- Sc6BiP2S3 (space group C2/m): DFT (r2SCAN) P 3p orbital occupancy per atom 4.1, mean energy of the filled phosphorus 3p states measured from the Fermi level -3.56 eV, S 3p orbital occupancy per atom 4.8, mean energy of the filled sulfur 3p states measured from the Fermi level -5.21 eV
- RbNa3Cu2As2 (space group Pm): DFT (r2SCAN) As 4p orbital occupancy per atom 4.6, As 4p-band center vs. VBM (occupied states) -1.78 eV
- Cs2TiO(P2O7) (space group Pnma): DFT (r2SCAN) O 2p orbital occupancy per atom 5.0, O 2p-band center vs. VBM (occupied states) -2.37 eV
- BaMoOF4 (space group Pbcm): r²SCAN+U Ba 5p orbital occupancy per atom 6.0, Ba 5p-band center vs. VBM (occupied states) -11.71 eV, Mo 4d orbital occupancy per atom 3.6, Mo 4d-band center vs. VBM (occupied states) -3.92 eV, O 2p orbital occupancy per atom 4.9, O 2p-band center vs. VBM (occupied states) -4.16 eV
- ordered AlSb0.125As0.875 (space group F-43m): DFT (r2SCAN) Al 3p orbital occupancy per atom 1.7, Sb 5s orbital occupancy per atom 1.4, Sb 5s-band center vs. VBM (occupied states) -9.09 eV, Sb 5p orbital occupancy per atom 3.7, Sb 5p-band center vs. VBM (occupied states) -2.12 eV, As 4s orbital occupancy per atom 1.4
- CoSb2O4 (space group P42/m): r²SCAN+U Co 3d orbital occupancy per atom 7.2, Co 3d-band center vs. VBM (occupied states) -2.42 eV, Sb 5s orbital occupancy per atom 1.5, Sb 5s-band center vs. VBM (occupied states) -6.60 eV, Sb 5p orbital occupancy per atom 1.6, Sb 5p-band center vs. VBM (occupied states) -3.88 eV
- NaAgIn2S4 (space group I-4): r²SCAN+rVV10 Ag 4d orbital occupancy per atom 9.9, Ag 4d-band center vs. VBM (occupied states) -2.51 eV, In 5s orbital occupancy per atom 0.9, In 5s-band center vs. VBM (occupied states) -6.37 eV, In 5p orbital occupancy per atom 1.5, S 3p orbital occupancy per atom 4.8
- (C4H4N2)(C6H2O2F4) (space group P-1): r²SCAN+rVV10 N 2p orbital occupancy per atom 3.2, N 2p-band center vs. VBM (occupied states) -4.89 eV, F 2p orbital occupancy per atom 5.2, F 2p-band center vs. VBM (occupied states) -6.83 eV
- CsNa2MoF6 (space group P21/c): r²SCAN+U Cs 5p orbital occupancy per atom 5.9, Cs 5p-band center vs. VBM (occupied states) -7.53 eV, Mo 4d orbital occupancy per atom 3.9, Mo 4d-band center vs. VBM (occupied states) -2.44 eV, F 2p orbital occupancy per atom 5.7, F 2p-band center vs. VBM (occupied states) -4.16 eV
- Ti5Sn2Sb (space group Pbam): DFT (r2SCAN) Sb 5s orbital occupancy per atom 1.5, mean energy of the filled antimony 5s states measured from the Fermi level -10.57 eV, Sb 5p orbital occupancy per atom 3.7, mean energy of the filled antimony 5p states measured from the Fermi level -3.98 eV
- NbV2Ga2 (space group C2/m): DFT (r2SCAN) Ga 4p orbital occupancy per atom 2.3, mean energy of the filled gallium 4p states measured from the Fermi level -3.01 eV
- C4H16Br6N2Sn (space group Pnnm): r²SCAN+rVV10 Sn 5p orbital occupancy per atom 1.3, Sn 5p-band center vs. VBM (occupied states) -3.03 eV, C 2p orbital occupancy per atom 3.1, C 2p-band center vs. VBM (occupied states) -4.95 eV, Br 4p orbital occupancy per atom 5.4, Br 4p-band center vs. VBM (occupied states) -1.17 eV